Calculated properties

Formula, Space group, Case, Method, Remark, Specific surface energy [J/m^2]
(0 1 0)-oriented monoclinic VMo4 surface, C2/m, 6.6 Å film, r2SCAN+SOC, doubtful: it includes the strain energy of another functional's geometry, 3.2
(1 0 0)-oriented orthorhombic Au2Ag surface, Pnma, 11.6 Å film, r2SCAN+SOC, -, 1.2
(1 1 0)-oriented orthorhombic Ca4AuSnN2 surface, Amm2, 5.7 Å film, PBEsol, -, 0.8
(0 1 0)-oriented M'-type YbTaO4 surface, -, 10.7 Å film, SevenNet-0+D3(BJ) (machine-learned potential), -, 0.8